According to r2SCAN+rVV10, triclinic C₆H₁₈MnN₄Se₃Sn (space group P1̄, No. 2) has an E(VB) − E(VB−1) in the spin channel of the valence-band maximum of 0.17 eV.
At the r²SCAN level, tetragonal RbBa₂IrO₄ (space group I4/mmm, No. 139) shows an E(VB) − E(VB−1) in the spin channel of the valence-band maximum of 0.33 eV.
According to r²SCAN, Sr3Cu2O4Cl2 (space group I4/mmm) has an E(VB) − E(VB−1) in the spin channel of the valence-band maximum of 0.00 eV.
According to r²SCAN, sternbergite (AgFe₂S₃) (space group Cmce, No. 64) has an E(VB) − E(VB−1) in the spin channel of the valence-band maximum of 0.00 eV.
At the r²SCAN level, monoclinic KBeUS₄ (space group P2₁/m, No. 11) shows an E(VB) − E(VB−1) in the spin channel of the valence-band maximum of 0.23 eV.
At the r²SCAN level, NpTaO5 (space group C2/c) shows an E(VB) − E(VB−1) in the spin channel of the valence-band maximum of 0.03 eV.
According to r2SCAN+U, orthorhombic InCrO₃ (space group Pnma, No. 62) has an E(VB) − E(VB−1) in the spin channel of the valence-band maximum of 0.04 eV.
According to r2SCAN+U, LiMnTiO4 (space group C2/c) has an E(VB) − E(VB−1) in the spin channel of the valence-band maximum of 1.30 eV.